Computed values

Formula, Space group, Functional, ρ [g/cc], Decomposition energy (negative if stable) [meV per atom]
LaNBr, No. 12, r2SCAN+D4, 5.38, 91